Task: estimate the DFT-r2SCAN result for an O atom (neighbours Ga at 1.85 Å (which has 4 O), Ga at 1.88 Å (4 O), Ga at 1.89 Å (4 O)) in amorphous InGaZnO4 generated with a cooling rate of 3 K/ps (melt-quench model no. 5, without defects) (remark: not checked against measurements; a learned potential made the glass).
Answer: O 1s binding energy shift in the initial-state approximation, relative to the O mean in the pristine film 0.33 eV